Simulation summary

Rb2NiBr5 (100) surface (space group I4mm), 11.1 Å slab / MACE-MPA-0 (machine-learned potential) / surface energy σ: 0.1 J m⁻²
Ca5Pt2 (001) surface (space group C2/c), 7.5 Å slab / r2SCAN+SOC (remark: doubtful: it includes the strain energy of another functional's geometry) / surface energy σ: 0.8 J m⁻²
Ga2PBi (110) surface (space group I-42d), 4.2 Å slab / DFT-r2SCAN / surface energy σ: 0.4 J m⁻²
La3Ir3Ga2 (110) surface (space group Cmcm), 7.8 Å slab / DFT-PBEsol / surface energy σ: 1.3 J m⁻²
Li3TbBi2 (11-20) surface (space group P-3m1), 9.2 Å slab / DFT-PBEsol / surface energy σ: 0.7 J m⁻²
MnIr2Co (space group I-4m2), (100) surface, 7.3 Å film / DFT (LDA) (remark: doubtful: it includes the strain energy of another functional's geometry) / surface energy σ: 3.6 J m⁻²
RuNi2Al3 (101) surface (space group P4/mmm), 5.6 Å slab / rMS-RPBEl (remark: doubtful: it includes the strain energy of another functional's geometry) / surface energy σ: 2.6 J m⁻²
zirconium titanate (100) surface (space group P-421m), 7.1 Å slab / LDA+U / surface energy σ: 1.4 J m⁻²
Zr3Pt3ZnAl2 (010) surface (space group Amm2), 6.1 Å slab / HSEsol+SOC (remark: doubtful: it includes the strain energy of another functional's geometry) / surface energy σ: 2.4 J m⁻²
UIrSi3 (space group I4mm), (100) surface, 8.2 Å film / PET-OMat-S (machine-learned potential) / surface energy σ: 1.3 J m⁻²
scandium monoselenide (11-20) surface (space group P-6m2), 16.3 Å slab / rev-vdW-DF2 (remark: doubtful: it includes the strain energy of another functional's geometry) / surface energy σ: 1.0 J m⁻²
Co3Pt4Cu (110) surface (space group P4/mmm), 7.6 Å slab / DFT-HSE06 (remark: doubtful: it includes the strain energy of another functional's geometry) / surface energy σ: 1.8 J m⁻²